Calculated properties

Compound & Symmetry & System & Method & Result \\
\hline
CsKPbF6 & P3m1 & -1% biaxial strain in the (0001) plane & r2SCAN & unit-cell edge length a 6.199 Å; lattice parameter c 4.880 Å; ρ_calc 5.043 g/cm^3; average nearest-neighbor distance 2.261 Å; d_min(F–first shell) 2.073 Å; distance from F to its farthest first-shell neighbor 2.082 Å \\
MgCoGa & I4mm & lattice fixed to that of MgRuGa & PBEsol & electronic density of states near the Fermi level (within about 0.2 eV) 0.579 states/eV per atom; mean Fermi speed 3.915 10⁵ m/s; spin polarisation of the electronic states near the Fermi level -7.15 %; largest local magnetic moment (spin contribution) 0.714 μB \\
PbGe3 & P-4m2 & - & LAK & volume per atom 29 Å³/atom \\
In2CO & R-3m & - & HSE06 & volume per atom 15 Å³/atom \\